## SrSn2As2 (R-3m)
r2SCAN results
plasmonic figure of merit −ε′/ε″ at 532 nm: 0.00
532 nm reflectivity: 46 %
visible light transmittance of a film 10 nm thick: 25 %
reflectance difference between polarizations at 532 nm: 8 points

## monoclinic Y3C4Cl2 (No. 12)
r2SCAN+rVV10 results
calculated electronic band gap: 0.00 eV

## La2IrI (R-3m)
r2SCAN+rVV10 results
formation energy per atom: -1.23 eV atom⁻¹

## monoclinic KNO (No. 12)
r2SCAN results
optical permittivity ε_opt: 2.52
min. optical phonon freq. (Γ point): -123 cm^-1
ω_max(Γ) with LO–TO splitting: 1359 cm^-1

## orthorhombic LaReSi2 (No. 63)
PBEsol results
formation energy per atom: -0.57 eV atom⁻¹

## orthorhombic CaZn2O3 (No. 31)
HSE06 results
formation energy per atom: -1.98 eV atom⁻¹

## trigonal SnBi2 (No. 164)
r2SCAN+rVV10 results
formation energy per atom: 0.07 eV atom⁻¹

## rhombohedral Li2Ca3Hf8N12 (No. 166)
r2SCAN+rVV10 results
formation energy per atom: -1.83 eV atom⁻¹

## orthorhombic Ba2Si (No. 62)
r2SCAN+rVV10 results
ρ: 4.44 g/cc
energy relative to the most stable decomposition products: -40 meV atom⁻¹
E_coh per atom: 3.56 eV atom⁻¹

## Ti7InH4 (P4/mmm)
anisotropic Eliashberg theory in r2SCAN results
anisotropic Eliashberg Tc (r2SCAN): 0.7 K

## tetragonal InSn2Ta3O10 (No. 123)
r2SCAN results
remark: or more
electron effective mass in the heaviest direction: 50 mₑ

## Cu2AuVSe4 (P-42m)
r2SCAN results
total magnetic moment per atom: 0.00 μ_B/atom